DFT results

| Formula | System | Functional | Remark | Result |
|---|---|---|---|---|
| bare monoclinic WO3(001) | ordered monolayer of the phosphonic acid C6H6F9O3P (R-PO(OH)2 → RPO3H* + H*, R = 1H,1H,2H,2H-perfluorohexyl, H* on a surface anion), 3.69 molecules per nm², 2 per cell | BEEF-vdW on rev-vdW-DF2 geometries | this kind of calculation missed its lab check; such changes were mostly too negative; protons moved, so the layer isn't quite the equation's product | vacuum level shift ΔE_vac on coating, excluding band bending -0.29 eV |
| hydroxylated wurtzite ZnO(0001), with 5.6 bridging OH per nm² | ordered monolayer of the silanetriol C4H12O3Si (O-H* + R-Si(OH)3 → O-Si(OH)2R* + H2O, R = butyl), grafting density 3.7 molecules/nm², 2 per simulation cell | rev-vdW-DF2 | this kind of calculation missed its lab check; the polar slab has an unscreened field; such changes were mostly too negative; the silanes aren't cross-linked; protons moved, so the layer isn't quite the equation's product; includes a rearrangement of the surface | vacuum level shift ΔE_vac on coating, excluding band bending 2.06 eV |
| Ge(111) with a full monolayer of atomic H in atop positions | ordered monolayer of the alkene C10H20 (Ge-H* + R-CH=CH2 → Ge-CH2CH2R*, R = octyl), grafting density 4.81 molecules/nm², 2 per simulation cell | r2SCAN+rVV10 on rev-vdW-DF2 geometries | this kind of calculation missed its lab check; such changes were mostly too negative | vacuum level shift ΔE_vac on coating, excluding band bending -0.87 eV |
| clean MgO(100) surface | ordered monolayer of the amine C4H11N (R-NH2 → RNH2*, R = butyl), grafting density 3.25 molecules/nm², 2 per simulation cell | rev-vdW-DF2 | this kind of calculation missed its lab check; such changes were mostly too negative | vacuum level shift ΔE_vac on coating, excluding band bending -1.10 eV |
| bare Ti(0001) | ordered monolayer of the amine C4H11N (R-NH2 → RNH2*, R = butyl), 3.85 molecules per nm², 2 per cell | optB88-vdW on rev-vdW-DF2 geometries | this kind of calculation missed its lab check; r2SCAN+rVV10's magnetism here may be an artefact; such changes were mostly too negative; noisy by about 0.05 eV; without spin, though the layer may be magnetic | work function change upon coating -2.42 eV |
| bare tetragonal SrTiO3(001), TiO2-ended | ordered monolayer of the phosphonic acid C4H11O3P (R-PO(OH)2 → RPO3H* + H*, R = butyl, H* on a surface anion), grafting density 3.3 molecules/nm², 1 per simulation cell | BEEF-vdW on rev-vdW-DF2 geometries | this kind of calculation missed its lab check; such changes were mostly too negative | vacuum level shift ΔE_vac on coating, excluding band bending -0.83 eV |
| clean rutile SnO2 (110) surface | ordered monolayer of the amine C18H39N (R-NH2 → RNH2*, R = octadecyl), grafting density 2.33 molecules/nm², 1 per simulation cell | r2SCAN+rVV10 on rev-vdW-DF2 geometries | this kind of calculation missed its lab check; sensitive to the slab's thickness; such changes were mostly too negative | vacuum level shift ΔE_vac on coating, excluding band bending -2.24 eV |
| pristine Cu(110) | ordered monolayer of the carboxylic acid C7H6O2 (R-COOH → RCOO* + ½ H2, R = phenyl), grafting density 4.46 molecules/nm², 2 per simulation cell | r2SCAN+rVV10 on rev-vdW-DF2 geometries | this kind of calculation missed its lab check; such changes were mostly too negative; a thicker slab binds a little more weakly | work function change upon coating -0.49 eV |
| H-covered diamond(111) with one H per top C site | ordered monolayer of the alkyne C14H26 (C-H* + R-C≡CH → C-CH=CHR*, R = dodecyl), grafting density 5.21 molecules/nm², 2 per simulation cell | optB88-vdW on rev-vdW-DF2 geometries | this kind of calculation missed its lab check; such changes were mostly too negative | vacuum level shift ΔE_vac on coating, excluding band bending -0.39 eV |
| β-Ga2O3, clean (010) surface | ordered monolayer of the amine C6H7N (R-NH2 → RNH2*, R = phenyl), grafting density 2.91 molecules/nm², 2 per simulation cell | r2SCAN+rVV10 on rev-vdW-DF2 geometries | this kind of calculation missed its lab check; such changes were mostly too negative | vacuum level shift ΔE_vac on coating, excluding band bending -1.45 eV |
| bare Al(111) | ordered monolayer of the carboxylic acid C7H6O2 (R-COOH → RCOO* + ½ H2, R = phenyl), 3.63 molecules per nm², 1 per cell | rev-vdW-DF2 | this kind of calculation missed its lab check; such changes were mostly too negative; a thicker slab binds a little more weakly | work function change upon coating -1.61 eV |
| clean RuAl(110) surface | ordered monolayer of the phosphonic acid C18H39O3P (R-PO(OH)2 → RPO3H* + ½ H2, R = octadecyl), grafting density 3.19 molecules/nm², 2 per simulation cell | optB88-vdW on rev-vdW-DF2 geometries | this kind of calculation missed its lab check; r2SCAN+rVV10's magnetism here may be an artefact; such changes were mostly too negative; noisy by about 0.05 eV | work function change upon coating -1.52 eV |
| clean (-111) surface of monoclinic HfO2 | ordered monolayer of the carboxylic acid C8H8O2 (R-COOH → RCOO* + H*, R = benzyl, H* on a surface anion), grafting density 4.58 molecules/nm², 2 per simulation cell | BEEF-vdW on rev-vdW-DF2 geometries | this kind of calculation missed its lab check; such changes were mostly too negative | vacuum level shift ΔE_vac on coating, excluding band bending -0.79 eV |
| pristine Pt(111) | ordered monolayer of the alkyne C6H10 (R-C≡CH → RCC* + ½ H2, R = butyl), grafting density 4.28 molecules/nm², 2 per simulation cell | r2SCAN+rVV10 on rev-vdW-DF2 geometries | this kind of calculation missed its lab check; such changes were mostly too negative; includes a rearrangement of the surface | work function change upon coating -2.22 eV |
| clean α-Al2O3(0001) surface | ordered monolayer of the carboxylic acid C7HF5O2 (R-COOH → RCOO* + H*, R = pentafluorophenyl, H* on a surface anion), grafting density 2.04 molecules/nm², 2 per simulation cell | optB88-vdW on rev-vdW-DF2 geometries | this kind of calculation missed its lab check; such changes were mostly too negative; a surface atom has sunk, which raises the work function, and another form may be as low | vacuum level shift ΔE_vac on coating, excluding band bending 0.19 eV |
| clean AlN(10-10) surface | ordered monolayer of C6H6O (R-OH → RO* + H*, R = phenyl, H* on a surface anion), grafting density 2.59 molecules/nm², 2 per simulation cell | r2SCAN+rVV10 on rev-vdW-DF2 geometries | this kind of calculation missed its lab check; such changes were mostly too negative | vacuum level shift ΔE_vac on coating, excluding band bending -0.81 eV |
| 4H-SiC(0001), with one OH on each top Si atom | ordered monolayer of the silanetriol C11H26O4Si (O-H* + R-Si(OH)3 → O-Si(OH)2R* + H2O, R = 11-hydroxyundecyl), 4.07 molecules per nm², 1 per cell | BEEF-vdW on rev-vdW-DF2 geometries | this kind of calculation missed its lab check; on the hexagonally stacked one of this polytype's two terraces; such changes were mostly too negative; the silanes aren't cross-linked; the uncoated slab has two close forms, which differ in work function | vacuum level shift ΔE_vac on coating, excluding band bending 0.72 eV |
| pristine Ir(111) | ordered monolayer of the carboxylic acid C12H24O2 (R-COOH → RCOO* + ½ H2, R = undecyl), grafting density 4.49 molecules/nm², 2 per simulation cell | r2SCAN+rVV10 on rev-vdW-DF2 geometries | this kind of calculation missed its lab check; such changes were mostly too negative | work function change upon coating -2.02 eV |
| bare θ-TaN(0001), Ta termination | ordered monolayer of the carboxylic acid C11H5F17O2 (R-COOH → RCOO* + ½ H2, R = 1H,1H,2H,2H-perfluorodecyl), grafting density 3.84 molecules/nm², 2 per simulation cell | optB88-vdW on rev-vdW-DF2 geometries | this kind of calculation missed its lab check; such changes were mostly too negative; noisy by about 0.05 eV; a carboxylate has bent over, and binds through its carbon too | work function change upon coating -0.49 eV |
| pristine Ru(0001) | ordered monolayer of the phosphonic acid C7H9O3P (R-PO(OH)2 → RPO3H* + ½ H2, R = benzyl), grafting density 3.17 molecules/nm², 1 per simulation cell | BEEF-vdW on rev-vdW-DF2 geometries | this kind of calculation missed its lab check; such changes were mostly too negative | work function change upon coating -1.79 eV |
| pristine Ni(111) | ordered monolayer of the phosphonic acid C18H39O3P (R-PO(OH)2 → RPO3H* + ½ H2, R = octadecyl), grafting density 4.81 molecules/nm², 1 per simulation cell | r2SCAN+rVV10 on rev-vdW-DF2 geometries | this kind of calculation missed its lab check; such changes were mostly too negative | work function change upon coating -1.29 eV |
| pristine Co(0001) | ordered monolayer of the carboxylic acid C13H23F3O2 (R-COOH → RCOO* + ½ H2, R = 12,12,12-trifluorododecyl), grafting density 3.17 molecules/nm², 1 per simulation cell | optB88-vdW on rev-vdW-DF2 geometries | this kind of calculation missed its lab check; such changes were mostly too negative; noisy by about 0.05 eV | work function change upon coating -0.56 eV |
| β-Si3N4(0001) substrate with 6.0 OH sites/nm² and 6.0 NH sites/nm² | ordered monolayer of the silanetriol C12H25F3O3Si (O-H* + R-Si(OH)3 → O-Si(OH)2R* + H2O, R = 12,12,12-trifluorododecyl), grafting density 4 molecules/nm², 2 per simulation cell | rev-vdW-DF2 | this kind of calculation missed its lab check; such changes were mostly too negative; the silanes aren't cross-linked | vacuum level shift ΔE_vac on coating, excluding band bending 0.65 eV |
| pristine Ag(111) | ordered monolayer of the phosphonic acid C6H2F5O3P (R-PO(OH)2 → RPO3H* + ½ H2, R = pentafluorophenyl), grafting density 3.47 molecules/nm², 2 per simulation cell | optB88-vdW on rev-vdW-DF2 geometries | this kind of calculation missed its lab check; such changes were mostly too negative; noisy by about 0.05 eV | work function change upon coating 1.10 eV |